Calculated properties

crystal, symmetry, case, theory, remark, result
C14 HfAl2, -, -, DFT-r2SCAN, -, mean atomic volume 17.1 A^3/atom
cubic KY3F10, -, "Y-site Zr (Zr(Y)), in the growth limit that most favours this defect", r²SCAN with HSE06 band edges, further charges may be stable, "defect formation energy ΔHD,q (q = +1, EF = EV) -6.54 eV; defect formation energy ΔHD,q (q = 0, EF = EV) 0.57 eV; defect formation energy ΔHD,q (q = -1, EF = EV) 8.78 eV; defect formation energy ΔHD,q (q = -2, EF = EV) 17.44 eV; defect formation energy ΔHD,q (q = -3, EF = EV) 26.00 eV"
Fe3Co4Ge(1 0 0) surface, #123, "top layer FeCo2Ge, then Fe2Co2", DFT-r2SCAN, -, workfunction 4.68 eV
Y2Zr8O19(0 0 1) surface, #115, "top layer O, then Zr, O, O and Zr, from the bulk band edges", DFT-HSE06, -, E_vac − E_VBM 8.37 eV
Ba2As2S5(1 0 0) surface, #29, "top layer S (out of AsS), then As (out of AsS), S, S, Ba2S, As2S, S, Ba2S, S, S, AsS, AsS, S, S, Ba2S, S, As2S, Ba2S, S, S, AsS, AsS and S", r²SCAN+rVV10, -, offset of occupied surface levels above the VB edge 0.24 eV; isotropic surface stress f (tensile positive) 0.0 N/m
WO3, Pbcn, "O vacancy, site 8d at 0.22 0.49 0.01, in the growth that favours it most", r²SCAN with HSE06 band edges, further charges may be stable, midgap formation energy -1.37 eV
Ca2BiVO6, Cmc21, "(010) surface, ending in half a plane of O over VO", DFT-r2SCAN, -, displacement of surface oxygen atoms away from the middle of the slab -0.25 Å
monoclinic HfO2, P21/c, La on Hf's site next to Mg on Hf's site, DFT-r2SCAN, the host may rearrange around La_Hf–Mg_Hf(-1), (1-/3-) CTL above the VBM 1.08 eV
LaLu0.375Sc0.625O3, #62, substitutionally disordered alloy, DFT-HSE06, -, calculated band gap with SOC 5.67 eV; calculated band-gap bowing 0.56 eV; bowing parameter with spin-orbit coupling 1.20 eV
BeSnP2, #122, Sn-site Pr (Pr(Sn)), r²SCAN with HSE06 band edges, further charges may be stable, luminescence band width at 300 K for capture of an electron by the defect with charge 0 0.31 eV
Ba2LaRu0.5Bi0.5O6, #2, substitutionally disordered alloy, DFT-r2SCAN, -, average Ru–O nearest-neighbor distance 1.97 Å; average Bi–O nearest-neighbor distance 2.10 Å
AlTa7N8, Fm-3m, -, DFT-r2SCAN, -, mean atomic volume 10.4 A^3/atom
β-Si3N4, P63/m, Al on Si's site next to Ge on Si's site, DFT-HSE06, shallow levels aren't counted, most positive stable charge state 0 e
TmBi2O4Cl(0 0 1) surface, #123, "top layer a half layer of Cl, then Bi, from the bulk band edges", DFT-r2SCAN, 4f levels left out, electron affinity (EA) 4.97 eV
Au3NbTe4, #215, vacant Te site (Vac(Te)), r²SCAN+rVV10 with HSE06 band edges, -, zero-phonon line (ZPL) for hole capture at q = -1 0.92 eV; reorganisation energy λ for hole capture by a centre of charge -1 0.10 eV; average phonon energy for hole capture in charge state -1 14 meV; lower-bound estimate of the Huang–Rhys parameter S for hole trapping in charge state -1 7.1; classical activation energy for non-radiative capture of a hole by the defect with charge -1 1.68 eV; peak emission energy Eem for hole capture at charge -1 (if radiative) 0.82 eV
δ′-SrSiO3, P21/c, "(001) surface, ending in O over SrO, from the bulk band edges", DFT-r2SCAN, -, electron affinity (EA) 1.24 eV
V6MoMn(0 0 1) surface, #123, "top layer VMo, then 2 V", DFT-r2SCAN, -, workfunction 3.61 eV
Ba2ScO3F(1 0 0) surface, #107, "top layer Ba2ScO3F, then Ba2ScO3F, from the bulk band edges", DFT-HSE06, -, E_vac − E_VBM 4.72 eV
K2SbF5, Cmcm, "(001) surface, ending in 2 F over K2SbF, from the bulk band edges", DFT-r2SCAN, -, electron affinity (EA) 1.47 eV
BaAlSiH(11-20) surface, #156, "top layer BaAlSiH, then BaAlSiH, from the bulk band edges", DFT-HSE06, -, E_vac − E_VBM 4.04 eV
Na2SnO3(1 0 1) surface, #15, "top layer O, then Na2SnO, from the bulk band edges", DFT-HSE06, -, E_vac − E_VBM 6.42 eV
T-YTaO4, -, vacant O site (Vac(O)), r²SCAN with HSE06 band edges, further charges may be stable, (2+/1+) CTL above the VBM 3.45 eV; (2+/1+) CTL below the CBM 2.60 eV; (1+/0) CTL above the VBM 4.03 eV; (1+/0) CTL below the CBM 2.03 eV
Zn2BeO3, #44, Zn-site Li (Li(Zn)), r²SCAN with HSE06 band edges, further charges may be stable, zero-phonon energy for electron capture at a centre of charge 0 2.80 eV; lattice relaxation energy for electron capture by the 0 charge state 1.04 eV; mean phonon energy ħω for electron capture at q = 0 72 meV; lower bound on the Huang–Rhys factor S for electron capture in charge state 0 14.5; classical electron capture barrier for charge state 0 0.75 eV; emission peak energy for radiative electron capture in charge state 0 1.76 eV
C20H12CuN2O4, #15, "neutral vacant O site (Vac(O)), 8f position, fractional coordinates 0.09, 0.48, 0.22, oxygen-rich environment", r²SCAN+rVV10, -, unrelaxed formation energy E_f 4.65 eV